Compound	Space group	Method	Result
BaCu₅ZnP₂	P4/mmm	DFT (r2SCAN)	P 3p PDOS per atom integrated over occupied states 4.5; centroid of the occupied P 3p PDOS (E_F = 0) -3.60 eV
CoGaWO6	P42nm	r²SCAN+U	Co 3d PDOS per atom integrated over occupied states 7.1; Co 3d-band center vs. VBM (occupied states) -2.28 eV; Ga 4s PDOS per atom integrated over occupied states 0.5; Ga 4s-band center vs. VBM (occupied states) -6.51 eV; Ga 4p PDOS per atom integrated over occupied states 0.7; Ga 4p-band center vs. VBM (occupied states) -4.66 eV
Sr₃Pd₂	R3̄	DFT (r2SCAN)	Pd 4d PDOS per atom integrated over occupied states 9.7; centroid of the occupied Pd 4d PDOS (E_F = 0) -2.63 eV
NpPuN₃	C2/m	DFT (r2SCAN)	Np 6d PDOS per atom integrated over occupied states 1.8; centroid of the occupied Np 6d PDOS (E_F = 0) -3.93 eV; Np 5f PDOS per atom integrated over occupied states 3.7; centroid of the occupied Np 5f PDOS (E_F = 0) -1.70 eV; Pu 6d PDOS per atom integrated over occupied states 1.6; centroid of the occupied Pu 6d PDOS (E_F = 0) -3.47 eV